r2SCAN predicts that ZnAlF₅·2H₂O in Imma, No. 74 has a stiffness coefficient c11 of 171 GPa, a stiffness coefficient c12 of 60.5 GPa, a stiffness coefficient c13 of 55.2 GPa, a stiffness coefficient c22 of 107 GPa, a stiffness coefficient c23 of 51.9 GPa and a stiffness coefficient c33 of 88.1 GPa.
r2SCAN predicts that YBiCu2O2S2 in P4mm has a stiffness coefficient c11 of 189 GPa, a stiffness coefficient c12 of 64.8 GPa, a stiffness coefficient c13 of 65.0 GPa, a stiffness coefficient c33 of 122 GPa, a stiffness coefficient c44 of 33.0 GPa and a stiffness coefficient c66 of 49.0 GPa.
r2SCAN predicts that Sr₂AuZn in Amm2, No. 38 has a stiffness coefficient c44 of 15.2 GPa, a stiffness coefficient c55 of 17.3 GPa and a stiffness coefficient c66 of 14.0 GPa.
r2SCAN+U gives Mn₂FeSnO₆ in P1, No. 1 a stiffness coefficient c44 of 75.6 GPa, a stiffness coefficient c55 of 69.8 GPa, a stiffness coefficient c66 of 75.2 GPa, a stiffness coefficient c14 of -16.5 GPa, a stiffness coefficient c15 of 0.5 GPa and a stiffness coefficient c16 of -18.0 GPa.